an extra tin atom in organosilicate glass (SiCOH) in which every Si bears one methyl group (q = +1, midgap Fermi level, mean over the most stable site in each supercell) was studied in DD-PBE0 on r²SCAN geometries (remark: not checked against measurements; the glass is a bond-switching model), where its solution energy (atomic Sn reference) equals -0.51 eV.
A Ti_Si center in hexagonal dipalladium silicide (Pd₂Si) (#189) (lowest-energy inequivalent site, rich limits bounded by the elemental phases or spontaneous vacancy formation, competing compounds not considered) was studied in PBEsol on r²SCAN geometries (remark: not checked against measurements), where its Ti impurity formation energy in the Pd-rich limit, referenced to bulk Ti equals -1.49 eV and its Ti impurity formation energy in the Si-rich limit, referenced to bulk Ti equals 0.80 eV.